Simulation summary

Compound & Space group & System & Method & Remark & Result \\
\hline
W$_2$TiC$_2$ & Immm, orthorhombic & lattice fixed to that of TiNb$_2$C$_2$ & HSEsol+SOC & - & calculated band gap 0.00 eV \\
ScInAu$_2$Se$_3$S & P1, triclinic & - & HSE12s & - & calculated minimum direct band gap 1.973 eV \\
La3Sb2Se & P-3m1 & - & r²SCAN & - & formation enthalpy -1.78 eV/atom \\
AuCs$_3$I$_2$ & I4/mmm, tetragonal & - & HSE & - & formation enthalpy -1.26 eV/atom \\
GaAu$_2$MgBa & I$\bar{4}$m2, tetragonal & - & GGA-PBEsol & - & electronic density of states near the Fermi level (within about 0.2 eV) 0.533 states/eV per atom; shear modulus (VRH average) 17.97 GPa; Young's modulus (Voigt–Reuss–Hill average) 49.12 GPa; elastic tensor component C$_{11}$ 83.61 GPa; elastic tensor component C$_{12}$ 48.02 GPa; elastic tensor component C$_{13}$ 52.85 GPa \\
BaRu & P63/mmc & - & r²SCAN & - & electronic density of states near the Fermi level (within about 0.2 eV) 1.437 states/eV per atom; mean magnitude of the group velocity on the Fermi surface 3.470 10⁵ m/s; Drude plasma energy ħω_p averaged over directions 5.321 eV; ab-plane unscreened plasma frequency 1.821 eV; c-axis Drude plasma frequency 8.849 eV; product of resistivity and electron mean free path, averaged over directions 11.71 10⁻¹⁶ Ω m² \\
YBiF$_6$ & Fm$\bar{3}$m, cubic & - & SevenNet-l3i5 (machine-learned potential) & - & softest optical mode frequency at q = 0 (negative if unstable) 40.37 cm^-1 \\
Y2NBr3 & C2/m & - & HSE & - & calculated band gap 2.96 eV \\
In$_2$V$_6$N & Fm$\bar{3}$m, cubic & - & GGA-PBEsol & - & calculated band gap 0.00 eV \\
YIn3N4 & P-43m & - & LDA & doubtful: the k-mesh, or the interpolation on it, may be too coarse & average electronic part of the relative permittivity 8.285 \\
Mg5S4Te & I-4m2 & - & PBE0-1/3 & - & K$_0$ 55 GPa \\
V$_5$Hf & Cmmm, orthorhombic & lattice fixed to that of NbV$_5$ & HSE & - & electronic density of states near the Fermi level (within about 0.2 eV) 1.150 states/eV per atom \\
InNaCs$_2$H$_6$ & Fm$\bar{3}$m, cubic & - & GGA-PBEsol & - & cell volume per atom 16.6 Å³/atom \\
KNaLiP & R3m & - & r²SCAN & - & lattice parameter a 4.591 angstrom; lattice parameter c 17.31 angstrom; ρ$_{calc}$ 1.577 g/cm^3; avg. NN distance r$_{NN}$ 2.833 angstrom \\
Sn$_6$SiO$_8$ & F$\bar{4}$3m, cubic & 10 GPa & r²SCAN+rVV10 & - & calculated band gap 0.69 eV \\
InRh$_2$Ta$_2$ & I4/mmm, tetragonal & - & GGA-PBEsol & - & elastic tensor component C$_{33}$ 181.3 GPa; elastic tensor component C$_{44}$ 72.94 GPa; Drude plasma energy ħω_p averaged over directions 3.589 eV; ab-plane unscreened plasma frequency 3.639 eV; c-axis Drude plasma frequency 3.488 eV; product of resistivity and electron mean free path, averaged over directions 13.46 10⁻¹⁶ Ω m² \\